Formula & Symmetry & Case & Theory & Remark & Result \\
\hline
Hf1 Si2 & Cmcm & hafnium self-interstitial, lowest-energy non-dumbbell interstitial found, in an open site & r2SCAN + dilute-defect thermodynamics & not checked against measurements & effective defect formation energy E$_{f}$,eff from the local Arrhenius slope of concentration at 300 °C, stoichiometric compound 6.37 eV; Arrhenius formation energy at 300 °C in Hf-rich material (0.2 at.% excess Hf) 5.11 eV; Arrhenius formation energy at 300 °C in Si-rich material (0.2 at.% excess Si) 7.00 eV \\
Si1 Zr1 & Cmcm & silicon antisite on the zirconium site & r2SCAN + dilute-defect thermodynamics & not checked against measurements & effective defect formation energy E$_{f}$,eff from the local Arrhenius slope of concentration at 300 °C, stoichiometric compound 3.29 eV; Arrhenius formation energy at 300 °C in Si-rich material (0.2 at.% excess Si) 0.00 eV; Arrhenius formation energy at 300 °C in Zr-rich material (0.2 at.% excess Zr) 7.83 eV \\
Al3Lu & Pm-3m & Al on Lu's site & RPBE + dilute-defect thermodynamics & not checked against measurements & effective defect formation energy E$_{f}$,eff from the local Arrhenius slope of concentration at 300 °C, stoichiometric compound 1.37 eV; Arrhenius formation energy at 300 °C in Al-rich material (0.2 at.% excess Al) -0.01 eV; Arrhenius formation energy at 300 °C in Lu-rich material (0.2 at.% excess Lu) 3.29 eV \\
Ni5Al3 & Cmmm & Al on Ni's site, site of multiplicity 4 and symmetry 2mm, with the a axis shorter than b & RPBE + dilute-defect thermodynamics & not checked against measurements & effective defect formation energy E$_{f}$,eff from the local Arrhenius slope of concentration at 300 °C, stoichiometric compound 1.40 eV; Arrhenius formation energy at 300 °C in Al-rich material (0.2 at.% excess Al) 0.98 eV; Arrhenius formation energy at 300 °C in Ni-rich material (0.2 at.% excess Ni) 1.81 eV \\